crystal  symmetry  case  method  remark  result
ordered ZnS₀.₂₅Se₀.₇₅  Cm  -  DFT-HSE06  -  computed electronic band gap 2.50 eV
RhLiCu₄  F4̄3m  -  vdW-DF-cx  -  density of states within about 0.2 eV of the Fermi energy 0.384 states/eV per atom
NbAu₂Ga  Cmmm  -  DFT-r2SCAN  -  computed electronic band gap 0.00 eV
ScHf3N2S2  P3m1  -  DFT-PBEsol  -  volume 14.0 Å3/atom
Ga₃Al₂BAs₆  P3m1  -  DFT (LDA)  -  volume 20.9 Å3/atom
Ti₅Ni₃  P4/mmm  on the lattice of Ti5Ir3  DFT-PBEsol  -  computed electronic band gap 0.00 eV
La₂Y₂TeSe₃At₄  Cm  -  rev-vdW-DF2  -  harmonic mean of the directional hole effective masses 0.535 mₑ; energy relative to the composition-weighted average of La₄TeSe₃At₄ and Y₄TeSe₃At₄ in their Cm forms 11.76 meV/atom
Ti₂AgB₂  Cmmm  -  DFT-PBEsol  -  density of states within about 0.2 eV of the Fermi energy 0.475 states/eV per atom
L12 Pd₃Cu  -  -  HISS  -  density of states within about 0.4 eV of the Fermi energy 0.587 states/eV per atom
HfTaGa  Ima2  -  rev-vdW-DF2  doubtful: it includes the strain energy of another functional's geometry  formation energy -0.34 eV atom⁻¹
Mg5Se2Te3  I-4m2  +1.6% uniaxial strain along [001]  DFT-PBEsol  -  strain energy 0.440 meV/atom; uniaxial tensile stress (negative in compression) 0.300 GPa
Ba2AlTaO6  Fm-3m  at 15 GPa  DFT-r2SCAN  -  lowest q = 0 optical phonon frequency ν_opt (minus sign if imaginary) 157.6 1/cm; average κL at 300 K 17.39 W/m-K; κl,avg (300 K, no isotope scattering) 17.50 W/m-K
Na₂CsNbO₄  I4̄2m  -3% biaxial strain in the (001) plane  vdW-DF3-opt2  -  strain energy 9.553 meV/atom; avg. in-plane stress (+ = tension) -2.784 GPa
Cd₂Hg₅Te₇  R3m  -  PET-OMat-S (machine-learned potential)  -  Voigt–Reuss–Hill shear modulus 15.28 GPa; E_Hill 39.91 GPa; C11 58.84 GPa; C12 23.78 GPa; C13 20.04 GPa; C33 62.94 GPa
PbMg₅Se₆  C2/m  -  HSE03  -  volume 22.1 Å3/atom
Rb2LiIrBr6  P-3m1  -1.2% biaxial strain in the (11-20) plane  PET-OMat-S (machine-learned potential)  -  volume 32.0 Å3/atom
In₇N₂P₄As  R3m  -0.75% uniaxial strain along [11-20]  PET-MAD-S 1.6 (machine-learned potential)  -  lowest q = 0 optical phonon frequency ν_opt (minus sign if imaginary) 28.59 1/cm
HfSi3C4  P-4m2  -  SevenNet-0 (machine-learned potential)  doubtful: the cell is unstable against strain in DFT  C44 67.57 GPa; VRH Poisson's ratio 0.340; vL (polycrystal) 7.379 km/s; transverse sound velocity vt of the polycrystalline aggregate 3.635 km/s; Debye characteristic temperature from elastic data 535.1 K
Ba₂MnTeO₆  Fm3̄m  -  DFT-HSE06  not the ground state  lowest q = 0 optical phonon frequency ν_opt (minus sign if imaginary) 99.30 1/cm
WRu2Ni  P4/mmm  -  r2SCAN+rVV10  -  volume 13.2 Å3/atom
AuPS₂  Cm  -  r2SCAN+D3(BJ)  -  lowest q = 0 optical phonon frequency ν_opt (minus sign if imaginary) 93.27 1/cm
MgPd3Ni2  P-3m1  -  WC  -  density of states within about 0.2 eV of the Fermi energy 1.260 states/eV per atom; spin polarization near the Fermi level -64.48 %; maximum atom-resolved spin moment 0.602 μB
Ga₄NP₂Sb  P3m1  +2% uniaxial strain along [1-100]  TM  -  density of states within about 0.2 eV of the Fermi energy 0.108 states/eV per atom
ScZrSi₂P₂  P4mm  -  PET-MAD-S 1.6 (machine-learned potential)  -  formation energy -0.80 eV atom⁻¹
WCu₅  R32  -  DFT-PBEsol  doubtful: the cells may be in different spin or electronic states, so their differences needn't come from the stated change  density of states within about 0.2 eV of the Fermi energy 0.834 states/eV per atom; direction-averaged ωp 2.443 eV; basal-plane Drude plasma energy ħω_p 2.155 eV; c-axis Drude plasma frequency 2.936 eV; direction-averaged ρλ 17.89 10⁻¹⁶ Ω m²; ab-plane ρ × λ 24.16 10⁻¹⁶ Ω m²
Cd3ZnSe2Te2  R3m  -  DFT (LDA)  -  lowest q = 0 optical phonon frequency ν_opt (minus sign if imaginary) 26.89 1/cm
Ta₅Mo  C2/m  on the lattice of V5Mo  DFT-PBEsol  without LO-TO splitting  highest optical phonon frequency at Γ 313 1/cm
Ta₂V₃CN₄  P3m1  -  MACE-MPA-0 (machine-learned potential)  -  lowest q = 0 optical phonon frequency ν_opt (minus sign if imaginary) 67.51 1/cm
CdSbCl  P21/m  -  PET-OMAD-S+D3(BJ) (machine-learned potential)  -  VRH Poisson's ratio 0.310
SnSiGe2  P3m1  +1.5% uniaxial strain along [1-100]  GFN1-xTB (tight binding)  -  lowest q = 0 optical phonon frequency ν_opt (minus sign if imaginary) 25.58 1/cm
BaAuCd₃  I4mm  -  DFT-HSE06  -  lowest q = 0 optical phonon frequency ν_opt (minus sign if imaginary) 49.60 1/cm
ordered Sr₀.₅Ca₁.₅Zn  P4mm  -  PET-MAD-S 1.6 (machine-learned potential)  -  C44 17.20 GPa; VRH Poisson's ratio 0.206; vL (polycrystal) 3.966 km/s; transverse sound velocity vt of the polycrystalline aggregate 2.413 km/s; Debye characteristic temperature from elastic data 250.0 K